Computed values

When a (110)-oriented surface of rock-salt PuTe (film thickness 6.5 Å) is calculated with HSE06, the computed E$_{gap}$ is 0.00 eV.
In experiments on bulk AlNi3 (phase not stated), the band gap is 0 eV (metallic, no gap). When a (100)-oriented surface of AlNi$_{3}$ in #59 (film thickness 8.1 Å) is calculated with HSE06, the computed E$_{gap}$ is 0.00 eV.
As measured, bulk AlAu2 (phase not stated) has a band gap of 0 eV (metallic, no gap). We ran rev-vdW-DF2 on a (110)-oriented surface of AlAu$_{2}$ in #225 (film thickness 17.0 Å) and found that its computed E$_{gap}$ is 0.00 eV.
We ran HSE06 on a (11$\bar{2}$0)-oriented surface of BaGa$_{4}$Pd$_{2}$Rh in #166 (film thickness 6.4 Å) and found that its computed E$_{gap}$ is 0.00 eV.
We ran r²SCAN+D3(BJ) on MoNbSe$_{4}$ in #51 and found that its computed E$_{gap}$ is 0.00 eV.
We ran HISS on a (100)-oriented surface of Cl$_{3}$FRb$_{2}$V in #71 (film thickness 4.2 Å) (remark: not the ground state) and found that its computed E$_{gap}$ is 4.23 eV.
When Mg$_{3}$Y$_{2}$ in #123 is calculated with r²SCAN+D3(BJ)-ATM, the computed E$_{gap}$ is 0.00 eV.
We ran HSE03 on SSc$_{4}$Te$_{5}$ in #12 and found that its computed E$_{gap}$ is 0.00 eV.
When a (11$\bar{2}$0)-oriented surface of F$_{6}$LiRbRu in #149 (film thickness 10.6 Å) is calculated with PBEsol (remark: doubtful: the gap is so narrow that the bands may be crossed or inverted), the computed E$_{gap}$ is 0.02 eV.
We ran PBEsol+DMFT on a thin (001)-oriented layer of AlPd$_{2}$ (thickness ≈ 15 Å) and found that its computed E$_{gap}$ is 0.00 eV.
We ran r²SCAN0 on Sb$_{2}$SnTe$_{4}$ in #12 and found that its computed E$_{gap}$ is 1.27 eV.
When a thin (001)-oriented layer of CoHf$_{2}$Ni$_{6}$ (~12 Å thick, indexed on the ordered crystal's axes, outermost Ni replaced by Pt) is calculated with PBEsol, the computed E$_{gap}$ is 0.00 eV.
We ran PBEsol on a (110)-oriented surface of Al$_{4}$LaY$_{5}$ in #123 (film thickness 10.0 Å) and found that its computed E$_{gap}$ is 0.00 eV.
We ran r²SCAN+SOC on CrNi$_{4}$ in #87 and found that its computed E$_{gap}$ is 0.00 eV.
When Ba$_{2}$O$_{3}$Sr$_{2}$ in #35 is calculated with GW (G₀W₀@HSE06), the computed E$_{gap}$ is 0.85 eV.
We ran HSE06 on a (11$\bar{2}$0)-oriented surface of AsGa$_{2}$In$_{2}$Sb$_{3}$ in #156 (film thickness 11.0 Å) and found that its computed E$_{gap}$ is 1.13 eV.
When a (110)-oriented surface of CoFe$_{2}$MnPt$_{2}$ in #99 (film thickness 7.4 Å) is calculated with PBEsol, the computed E$_{gap}$ is 0.00 eV.
When a (010)-oriented surface of Br$_{5}$Fr$_{4}$Rb in #71 (film thickness 10.9 Å) is calculated with HISS, the computed E$_{gap}$ is 5.41 eV.
When La$_{2}$NaS$_{2}$Se$_{2}$Tl in #10 is calculated with r²SCAN, the computed E$_{gap}$ is 1.78 eV.
When a (100)-oriented surface of CuSScSe in #12 (film thickness 6.2 Å) is calculated with PBEsol, the computed E$_{gap}$ is 0.49 eV.
We ran LDA on a (11$\bar{2}$0)-oriented surface of InPSZn in #160 (film thickness 16.0 Å) and found that its computed E$_{gap}$ is 1.13 eV.
We ran PBEsol on a (11$\bar{2}$0)-oriented surface of Co$_{3}$Ni$_{2}$Pd in #187 (film thickness 3.8 Å) and found that its computed E$_{gap}$ is 0.00 eV.
We ran HSE06 on CdCs$_{4}$F$_{8}$Fe in #65 and found that its computed E$_{gap}$ is 3.04 eV.
When GdPt2Si2 in P4/nmm is calculated with HSE06, the computed E$_{gap}$ is 0.00 eV.